crystal; symmetry; system; method; remark; result; observed
monoclinic KAgTl2O2 (potassium silver thallium oxide); Cm; -; r2SCAN; without LO-TO splitting; highest-frequency Γ mode without LO–TO splitting 373 cm^-1; -
orthorhombic ZnMg4S2Te3; Imm2; -; MACE-MPA-0 (machine-learned potential); -; Debye temperature from elastic constants 241.5 K; -
trigonal Pb2Sn2ZnTe5 (lead tin zinc telluride); P3m1; -; SevenNet-l3i5 (machine-learned potential); without LO-TO splitting; highest-frequency Γ mode without LO–TO splitting 161 cm^-1; -
orthorhombic intermetallic Ag2CuAl; Pmmm; -; LDA; -; "density of states within about 0.2 eV of the Fermi energy 0.265 states/eV per atom; average v_F 11.43 10⁵ m/s"; -
tetragonal lithium indium selenide; P-4m2; lattice parameters set to LiGaSe2 values; r²SCAN50; -; computed E_g^dir 5.187 eV; unstrained LiInSe2 (Pna21): band gap = 2.86 eV
hexagonal InSr3PO3; P63/mmc; -; PBEsol; -; average volume per atom 23.8 Å3/atom; -
tetragonal Ag4SnSb (silver tin antimonide); P4/mmm; (110) biaxial strain, ε = +1%; PET-MAD-S 1.6 (machine-learned potential); -; average volume per atom 20.4 Å3/atom; -
tetragonal intermetallic TaPd2Ni; P4/mmm; -; r²SCAN+rVV10; -; "density of states within about 0.2 eV of the Fermi energy 1.186 states/eV per atom; average v_F 2.165 10⁵ m/s; near-E_F spin polarization 45.35 %; maximum spin magnetic moment on a single atom 0.324 μ_B"; -